DFT results

non-crystalline HfO$_2$ with 6.7 surface OH groups per square nanometer, reaction C4H11O3Si* + H2O → Si(nBu)(OH)3 + OH* at a full inhibitor layer of butyltrihydroxysilane (bound by Si(nBu)(OH)3 + OH* → SiC4H11O3* + H2O; 4.2 per nm²), 1.19 nm² cell | optB88-vdW//r2SCAN+rVV10 (remark: r2SCAN+rVV10 missed its lab check on layers' densities and losses; one patch of a glass that a learned potential made; the reference surface relaxed to a lower form) | energy of the adsorbed products relative to the separated reactants: -0.19 eV | ΔE, separated reactants → separated products: 1.34 eV | desorption energy of the gaseous by-product: 1.54 eV
bare TiN(100), reaction Ru(EtCp)(NC4H4) → C11H12NRu* + H* (by C-H scission, on the surface's metal atoms; Ru(EtCp)(NC4H4) = (ethylcyclopentadienyl)(pyrrolyl)ruthenium) at a full inhibitor layer of bis(dimethylamino)dimethylsilane (bound by SiMe2(NMe2)2 → SiC4H12N* + C2H6N*; 1.1 per nm²), less one molecule per cell,, 1.78 nm² cell | r2SCAN+rVV10 | q$_B$(reacting Ti, TS) from Bader charge analysis: 1.88 e | q$_B$(reacting C, TS) from Bader charge analysis: -0.01 e | q$_B$(reacting H, TS) from Bader charge analysis: -0.09 e